Calculated properties

At the r2SCAN level, a neutral Mg-on-Al antisite defect (Mg_Al) in MgCdGa2Al2O8 (Imm2) (28-atom host supercell) shows a mean outward shift of the defect site's first shell of neighbours of 0.122 Å and a largest shift of a host atom of 0.173 Å. At the PBE level, a neutral vacancy on the P sublattice (V_P) (next to 3 Al and 1 Ga) in Ga2AlP3 (P3m1) (24-atom host supercell) shows a mean outward shift of the defect site's first shell of neighbours of -0.136 Å and a largest shift of a host atom of 0.444 Å. At the r2SCAN level, a neutral In vacancy in In2Ga3Sb5 (C2) (30-atom cell) shows a mean outward shift of the defect site's first shell of neighbours of -0.324 Å and a largest shift of a host atom of 0.369 Å. At the PBEsol level, a neutral Sr vacancy in Sr2ZrTiO6 (I4/m) (40-atom cell) shows a mean outward shift of the defect site's first shell of neighbours of 0.119 Å and a largest shift of a host atom of 0.241 Å. According to PBE+D3(BJ), a neutral vacancy on the Se sublattice (V_Se) (next to 3 Pt) in TiPtSe4 (P-3m1) (24-atom host supercell) has a mean outward shift of the defect site's first shell of neighbours of 0.007 Å and a largest shift of a host atom of 0.046 Å. At the PBE level, a neutral Ti-on-Fe antisite in LiFeTiO4 (C2) (28-atom cell) shows a mean outward shift of the defect site's first shell of neighbours of -0.048 Å and a largest shift of a host atom of 0.097 Å. At the PBEsol level, a neutral vacancy on the O sublattice (V_O) (site 4 of 4) in LuScSi2O7 (C2) (33-atom host supercell) shows a mean outward shift of the defect site's first shell of neighbours of -0.211 Å and a largest shift of a host atom of 0.214 Å. According to PBEsol, a neutral Al-on-Pd antisite defect (Al_Pd) in δ-Pd2Al3 (P-3m1) (30-atom host supercell) has a mean outward shift of the defect site's first shell of neighbours of 0.051 Å and a largest shift of a host atom of 0.180 Å.